## As2O8ScY (I-4m2)
r2SCAN results
lattice parameter a: 6.917 Å
cell parameter along the c axis: 6.192 Å

## Mg2Zn3Ga4 (Fmmm)
r2SCAN results
lattice parameter a: 5.164 Å
lattice parameter b: 8.577 Å
cell parameter along the c axis: 13.96 Å

## Al2GaNiRh2Ti3 (Amm2), Nb_Ti (site 1 of 2), with 16.7% niobium
r2SCAN results
lattice parameter a: 3.001 Å
lattice parameter b: 12.34 Å
cell parameter along the c axis: 7.111 Å
mean dopant–neighbour distance over the 13 closest atoms: 2.831 Å
volume change per atom: 0.487 %

## Al3Fe2Si (Fd-3m), Ge_Si, 1 of 4 replaced
r2SCAN results
lattice parameter a: 10.70 Å
mean dopant–neighbour distance over the 12 closest atoms: 2.526 Å
volume change per atom: 1.032 %

## Na4InBr5 (I4/m)
HSE06 results
lattice parameter a: 9.723 Å
cell parameter along the c axis: 6.221 Å
calculated density: 3.424 g/cm³
average distance from each atom to its closest neighbor: 2.968 Å
shortest interatomic contact: 2.933 Å

## NiSi4Ti2Zr (Pm), W_Zr, 1 of 4 replaced
r2SCAN results
lattice parameter a: 5.026 Å
lattice parameter b: 3.710 Å
cell parameter along the c axis: 6.295 Å
mean dopant–neighbour distance over the 14 closest atoms: 2.912 Å
volume change per atom: -1.704 %

## CoFeP4 (P2/m)
PBEsol results
lattice parameter a: 4.880 Å
lattice parameter b: 2.745 Å
cell parameter along the c axis: 5.552 Å

## TiCo (Cmcm)
r2SCAN results
lattice parameter a: 2.942 Å
lattice parameter b: 17.71 Å
cell parameter along the c axis: 4.002 Å
calculated density: 6.806 g/cm³
average distance from each atom to its closest neighbor: 2.424 Å
average nearest-neighbor distance around Co (CN = 11): 2.636 Å

## C2Mo3N2Ti5 (C2), B_C (next to 3 Mo and 3 Ti), 1 of 6 replaced
r2SCAN results
lattice parameter a: 5.906 Å
lattice parameter b: 8.677 Å
cell parameter along the c axis: 5.956 Å
mean dopant–neighbour distance over the 6 closest atoms: 2.136 Å
volume change per atom: 0.473 %

## MgPd2As, (001) film, about 8 Å thick (on the ordered crystal's own axes)
PBEsol results
lattice parameter a: 6.630 Å
lattice parameter b: 7.061 Å
average distance from each atom to its closest neighbor: 2.525 Å
height difference Δz between the highest and lowest atoms: 7.285 Å

## Nb8V (I4/mmm)
r2SCAN results
lattice parameter a: 9.821 Å
cell parameter along the c axis: 3.270 Å

## PtSrZn (P63/mmc), Mg_Zn, 1 of 8 replaced
r2SCAN results
lattice parameter a: 4.378 Å
cell parameter along the c axis: 8.618 Å
mean dopant–neighbour distance over the 3 closest atoms: 2.579 Å
volume change per atom: 0.997 %

## Ag2Au8Cr (P-1)
PBEsol results
remark: not the ground state
lattice parameter a: 4.956 Å
lattice parameter b: 4.977 Å
cell parameter along the c axis: 7.599 Å
calculated density: 16.65 g/cm³
average distance from each atom to its closest neighbor: 2.824 Å
shortest interatomic contact: 2.795 Å

## AuCa4Ga3 (Pmm2), Ag_Au, 1 of 4 replaced
r2SCAN results
lattice parameter a: 4.140 Å
lattice parameter b: 4.418 Å
cell parameter along the c axis: 11.34 Å
mean dopant–neighbour distance over the 2 closest atoms: 2.657 Å
volume change per atom: 0.384 %

## SScZr (P4/nmm), Mo_Sc, 1 of 8 replaced
r2SCAN results
lattice parameter a: 3.602 Å
volume change per atom: -1.776 %

## CuPd14Ta (P4/mmm), Ni_Pd (site 3 of 5), 1 of 28 replaced
r2SCAN results
lattice parameter a: 5.539 Å
cell parameter along the c axis: 7.694 Å
mean dopant–neighbour distance over the 12 closest atoms: 2.751 Å
volume change per atom: -0.595 %